Compound; Space group; System; Theory; Remark; Result
InAl3As4; P-43m; Li on Al's site, an ordered alloy; hybrid DFT (HSE06); "may be too deep; not converged with the cell's size"; emission bandwidth at 300 K for electron capture by a center of charge -1 0.32 eV
cubic Al₈SbAs₇; No. 216; Nb at the Al position, ordered alloy, 16e, As×4 at 2.48 Å on average; hybrid DFT (HSE06); -; emission bandwidth at 300 K for electron capture by a center of charge +1 0.22 eV
HfZrO₄; No. 65; Cr at the Zr position; hybrid DFT (HSE06); this method missed its lab check on levels; emission bandwidth at 300 K for electron capture by a center of charge 0 0.72 eV
α-Ga₂O₃; No. 167; interstitial Mn atom; hybrid DFT (HSE06); "a lower state may be missing; this method missed its lab check on levels"; full width at half maximum of the emission band at 300 K for hole capture at charge +2 0.83 eV
1T-HfS2; P-3m1; Cu on Hf's site; hybrid DFT (HSE06); "a lower state may be missing; this method missed its lab check on levels"; emission bandwidth at 300 K for electron capture by a center of charge -1 0.40 eV
YAG (Y3Al5O12); Ia-3d; vanadium (V, which isn't a vacancy) on Al's site, on the 16a site with 6 O neighbours at a mean 1.92 Å; hybrid DFT (HSE06); this method missed its lab check on levels; emission bandwidth at 300 K for electron capture by a center of charge +1 0.77 eV
cubic InAl₃P₄; No. 215; interstitial Fe atom, ordered phase of the alloy; DD-RSH-CAM; "a lower state may be missing; this method missed its lab check on levels"; full width at half maximum of the emission band at 300 K for hole capture at charge +1 0.31 eV
rutile GeO2; P42/mnm; Rh on Ge's site; DD-RSH-CAM; -; emission bandwidth at 300 K for electron capture by a center of charge 0 0.67 eV
cubic Zn₄SeS₃; No. 215; Ge at the S position, ordered phase of the alloy; DD-RSH-CAM; -; full width at half maximum of the emission band at 300 K for hole capture at charge -1 0.39 eV
triclinic Ge₄SeS₃; No. 2; Ni at the Ge position, ordered-alloy cell, site 2i, S coordination number 3, mean interatomic distance to these S atoms 2.44 Å; hybrid DFT (HSE06); this method missed its lab check on levels; emission bandwidth at 300 K for electron capture by a center of charge 0 0.30 eV
zinc-blende ZnS; No. 216; Cr at the Zn position; hybrid DFT (HSE06); this method missed its lab check on levels; emission bandwidth at 300 K for electron capture by a center of charge +1 0.39 eV
monoclinic Al₇BN₈; No. 8; Pb at the Al position, chemically ordered alloy, 4b site, 4 N neighbors, mean bond length 1.90 Å; hybrid DFT (HSE06); this method missed its lab check on levels; full width at half maximum of the emission band at 300 K for hole capture at charge 0 0.64 eV
tetragonal InAlP₂; No. 115; Pt at the In position; DD-RSH-CAM; -; emission bandwidth at 300 K for electron capture by a center of charge 0 0.25 eV
α-AlF₃; -; Nb at the Al position; hybrid DFT (HSE06); -; full width at half maximum of the emission band at 300 K for hole capture at charge 0 0.84 eV
luzonite Ga₃AlAs₄; No. 215; Au at the Al position, ordered phase of the alloy; hybrid DFT (HSE06); -; emission bandwidth at 300 K for electron capture by a center of charge -1 0.23 eV
ZnSe; -; Bi at the Zn position; hybrid DFT (HSE06); -; full width at half maximum of the emission band at 300 K for hole capture at charge 0 0.41 eV
ceria (CeO2); Fm-3m; interstitial K; DD-RSH-CAM; "a lower state may be missing; this method missed its lab check on levels"; full width at half maximum of the emission band at 300 K for hole capture at charge 0 0.65 eV
ferroelectric LiTaO₃; -; Fe at the Li position; hybrid DFT (HSE06); this method missed its lab check on levels; full width at half maximum of the emission band at 300 K for hole capture at charge +1 0.69 eV
B-Nb₂O₅; No. 15; interstitial W atom; hybrid DFT (HSE06); "a lower state may be missing; an unsure finite-size correction; a charge may not be stable; the guest may have taken a host atom's site; this method missed its lab check on levels"; full width at half maximum of the emission band at 300 K for hole capture at charge +5 0.79 eV
orthorhombic MgZnO₂; No. 26; Mo at the Mg position, ordered phase of the alloy; hybrid DFT (HSE06); a less sure level; emission bandwidth at 300 K for electron capture by a center of charge +3 0.78 eV
monoclinic GaAl₇N₈; No. 8; Ce at the Ga position, ordered phase of the alloy; hybrid DFT (HSE06); not checked against measurements; emission bandwidth at 300 K for electron capture by a center of charge +1 0.63 eV
rutile MgF₂; -; Ir at the Mg position; DD-RSH-CAM; -; full width at half maximum of the emission band at 300 K for hole capture at charge 0 1.04 eV
2H-MoSe₂; -; Au at the Mo position; hybrid DFT (HSE06); -; emission bandwidth at 300 K for electron capture by a center of charge 0 0.22 eV
cubic BAs; No. 216; Au at the B position; DD-RSH-CAM; -; full width at half maximum of the emission band at 300 K for hole capture at charge -1 0.21 eV